Simulation summary

Compound & Symmetry & System & Method & Remark & Result \\
\hline
Cu$_{2}$ZnGeTe$_{2}$S$_{2}$ & C2, No. 5 & - & r²SCAN & - & rms displacement at 298 K (Ge, a) 0.090 Å; rms displacement at 298 K (Ge, b) 0.092 Å; rms displacement at 298 K (Ge, c) 0.093 Å; rms displacement at 298 K (Te, a) 0.096 Å; rms displacement at 298 K (Te, b) 0.096 Å; rms displacement at 298 K (Te, c) 0.096 Å \\
RbAuPo & Pmma & - & r²SCAN+rVV10 shifted to the HSE06 gap & - & direct absorption at 589 nm 11 per μm; efficiency of an ideal solar cell 0.5 μm thick by direct absorption 23.2 % \\
Bi$_{2}$Ge$_{3}$Te$_{6}$ & R3m, No. 160 & - & HSE06 with spin–orbit coupling & - & undoped conductivity over relaxation time (c, 300 K) 5.3 ×10¹⁸ per Ω m s; undoped conductivity over relaxation time (c, 600 K) 8.6 ×10¹⁸ per Ω m s; undoped conductivity over relaxation time (c, 900 K) 11 ×10¹⁸ per Ω m s \\
Mg3MoN4 & Pmn21 & interstitial N & r²SCAN with HSE06 band edges & further charges may be stable & transition level above valence band (+3/+2) 0.30 eV \\
tetragonal perovskite strontium zirconium oxide & - & iron on the zirconium site, in the growth that favours it most & r²SCAN with HSE06 band edges & further charges may be stable; The perfect crystal gains by a distortion that a defect or a carrier set off in another calculation, so it is probably unstable at 0 K, and these numbers are for the undistorted form & formation energy with Fermi level at valence band top (charge +2) -1.93 eV; formation energy with Fermi level at valence band top (charge +1) -1.05 eV; formation energy with Fermi level at valence band top (charge 0) 0.83 eV \\
K$_{3}$Au$_{2}$ & Immm, No. 71 & - & r²SCAN & - & daylight through a 10 nm film 75 % \\
NaHgPO$_{4}$ & Cmcm, No. 63 & positive charge carriers (holes) & HSE06 with spin–orbit coupling & - & Seebeck coefficient at 600 K (doping 1e+18 per cm³) 777 μV/K; Seebeck coefficient at 600 K (doping 1e+19 per cm³) 578 μV/K; Seebeck coefficient at 600 K (doping 1e+20 per cm³) 381 μV/K; Seebeck coefficient at 600 K (doping 1e+21 per cm³) 191 μV/K \\
I-42d ZnGeAs$_{2}$(100)/P-4m2 Si$_{3}$Ge(110) [diamond structure (100)] heterojunction, lattice match 3 & - & - & r²SCAN+rVV10 with dielectric-dependent hybrid r²SCAN band edges & not checked against measurements & valence offset (film less substrate) 0.28 eV; conduction offset (film less substrate) 0.46 eV \\
C14H18HgI2N2 & P-1 & - & r²SCAN+rVV10 & - & field gradient Vzz (Hg) -24.2 ×10²¹ V/m²; field gradient's asymmetry (Hg) 0.63; quadrupole coupling size (Hg) 227 MHz; highest NQR line (Hg) 121 MHz \\
AuZn & I41/amd & 197Au Mössbauer spectrum & r²SCAN & - & quadrupole splitting (Au) -1.22 mm/s; field gradient Vzz (Au) -11.5 ×10²¹ V/m²; field gradient's asymmetry (Au) 0.00 \\
Pd$_{12}$PtAg$_{3}$ & P4/mmm, No. 123 & - & r²SCAN & - & field gradient Vzz (Pt) 1.57 ×10²¹ V/m²; field gradient's asymmetry (Pt) 0.00 \\
VRh5Zn4 & P4/mmm & - & r²SCAN & - & Curie temperature 193 K \\
SrIrF$_{6}$ & R-3, No. 148 & - & r²SCAN & - & calculated band gap with spin-orbit coupling 0.72 eV \\
NiIrBi$_{6}$ & C2/m, No. 12 & - & r²SCAN+rVV10 & - & quadrupole coupling size (Ir) 50.1 MHz; highest NQR line (Ir) 28.8 MHz \\
LaMn$_{2}$Si$_{2}$B & P4/mmm, No. 123 & - & r²SCAN with spin–orbit coupling & - & orbital moments (spins along c, La) 0.004 μB; orbital moments (spins along c, Mn) 0.009 μB; orbital moments (spins along c, B) -0.003 μB; orbital moments (spins along a, La) -0.004 μB; orbital moments (spins along a, Mn) 0.013 μB; orbital moments (spins along a, B) -0.002 μB \\
BaSr7Ca4 & Cm & - & r²SCAN & - & plasma frequency 0.77 eV; rms Fermi velocity 1.50 ×10⁵ m/s; resistivity times mean free path 142 ×10⁻¹⁶ Ω m²; lowest plasma frequency 0.47 eV; highest plasma frequency 1.10 eV; resistivity times mean free path along best axis 77.4 ×10⁻¹⁶ Ω m² \\
I-42d AgInS$_{2}$(101)/I-42d ZnGeAs$_{2}$(101) heterojunction, lattice match 2 & - & - & r²SCAN+rVV10 & this method missed its lab check & valence offset (film less substrate) -0.32 eV; conduction offset (film less substrate) -0.12 eV \\
CoZr$_{6}$Cl$_{15}$ & Im-3m, No. 229 & at 600 K & r²SCAN & - & lattice thermal conductivity 0.84 W/(m K); isotopically pure lattice thermal conductivity 0.85 W/(m K); lattice thermal conductivity in 100 nm grains 0.69 W/(m K); lattice thermal diffusivity 0.51 mm²/s; heat capacity weighted anharmonic linewidth percent of frequency 6.0 \\
Bi$_{14}$Mo$_{5}$O$_{36}$ & C2, No. 5 & niobium on the molybdenum site, site 4c at 0.16 0.52 0.9, in the growth that favours it most & r²SCAN with HSE06 band edges & further charges may be stable & formation energy with Fermi level in mid gap 0.18 eV \\
BaLa$_{2}$CoS$_{5}$ & I4/mcm, No. 140 & - & r²SCAN & - & electron mass (in the ab plane) 3.8 m_e; electron mass (along c) 2.4 m_e \\
I-42d CuAlSe2(101) on I-42d ZnGeP2(101), fit 2 & - & - & HSE & this method missed its lab check & valence offset (film less substrate) -0.39 eV; conduction offset (film less substrate) 0.05 eV \\
K$_{3}$Na$_{2}$IrO$_{6}$ & C2/m, No. 12 & Ir-193 Mossbauer data & r²SCAN & - & quadrupole splitting (Ir) 0.98 mm/s; field gradient Vzz (Ir) 5.83 ×10²¹ V/m²; field gradient's asymmetry (Ir) 0.76 \\
Ba$_{4}$Ag & Fdd2, No. 43 & - & r²SCAN & - & field gradient Vzz (Ag) 1.28 ×10²¹ V/m²; field gradient's asymmetry (Ag) 0.82 \\
FeAl$_{2}$Si$_{2}$ & C2/m, No. 12 & - & r²SCAN & - & mean Bader charge (Fe) -2.27 e; mean Bader charge (Al) 1.85 e; mean Bader charge (Si) -0.71 e \\
Fe$_{2}$Rh$_{5}$Zn & I4/mmm, No. 139 & - & r²SCAN with spin–orbit coupling & - & orbital moments (spins along a, Fe) 0.055 μB; orbital moments (spins along [0 1 −4], Fe) 0.053 μB \\
Ti3Ir2Au & P4/mmm & 193Ir Mössbauer spectrum & r²SCAN & - & quadrupole splitting (Ir) 0.76 mm/s; field gradient Vzz (Ir) 4.92 ×10²¹ V/m²; field gradient's asymmetry (Ir) 0.00 \\
SrAcCrO4 & I4mm & - & r²SCAN with spin–orbit coupling & - & magnetic anisotropy constant -0.090 MJ/m³; magnetic anisotropy energy -0.055 meV per magnetic atom \\
SmNiO3 & Pnma & - & r²SCAN+U & - & field gradient Vzz (Ni) -0.74 ×10²¹ V/m²; quadrupole coupling size (Ni) 2.91 MHz; highest NQR line (Ni) 1.59 MHz \\
zinc blende beryllium selenide & - & - & r²SCAN & signs depend on the cell's orientation & Pockels coefficient (r41) 0.33 pm/V \\
orpiment (As2S3) & P21/c & - & r²SCAN with spin–orbit coupling & - & undoped conductivity over relaxation time (900 K) 2.4e-05 ×10¹⁸ per Ω m s \\
interface between Ca and Ga$_{2}$AsSb(001) & - & - & r²SCAN with HSE06 band edges & this method failed a lab check: a barrier's change between two contacts on one III–V crystal; this method failed a lab check: a barrier's change between two nitrides or other such compounds on Si or Ge & electron barrier -0.10 eV; hole barrier 0.51 eV \\
Co$_{2}$CuGe & I4/mmm, No. 139 & - & r²SCAN with spin–orbit coupling & - & magnetic anisotropy constant 2.53 MJ/m³; magnetic anisotropy energy 0.36 meV per magnetic atom \\